Computed values

C on B's site next to interstitial H in h-BN (space group P63/mmc) (at the measured lattice, charge +1, spin 1/2, about C3v symmetry, nucleus: B with 3 N at 1.44 to 1.47 Å, 2.37 Å from the atom with the most spin, mean of 3 alike) was studied in r²SCAN on HSE06 geometries (remark: this charge is never the stable one), where its CQ(¹¹B) equals 3.73 MHz and its Voronoi spin population of the atom equals 0.003 electrons.